## AgHF2 in R-3m
PBE+D4 results
lowest zone-center optical phonon frequency (negative if imaginary): 107.7 1/cm
average high-frequency dielectric constant: 2.373
direction-averaged n(0): 1.540

## LaCuHf2O6 in P4/mmm
r2SCAN+D3(BJ) results
cell volume per atom: 13.4 A^3/atom

## HgSiNP in P3m1
PET-OMat-S (machine-learned potential) results
isotropic shear modulus μ (Hill approximation): 32.39 GPa
isotropic Young's modulus in the Voigt–Reuss–Hill (VRH) scheme: 86.46 GPa
single-crystal elastic constant C11: 134.1 GPa
single-crystal elastic constant C12: 52.58 GPa
single-crystal elastic constant C13: 54.51 GPa
single-crystal elastic constant C33: 207.9 GPa

## Fe2Co3Pd3 in R-3m
SevenNet-0 (machine-learned potential) results
cell volume per atom: 13.0 A^3/atom